DFT results

HSEsol gives SrLa2Se4 (P2/m) a volume of 33.0 Å³/atom. r2SCAN meta-GGA predicts that Ag2LaLuS4 (P21) has a volume of 24.1 Å³/atom. r2SCAN meta-GGA predicts that K2BC3N3 (Fdd2) has a volume of 17.8 Å³/atom. r2SCAN meta-GGA gives Mg5Ag (P6322) a volume of 20.7 Å³/atom.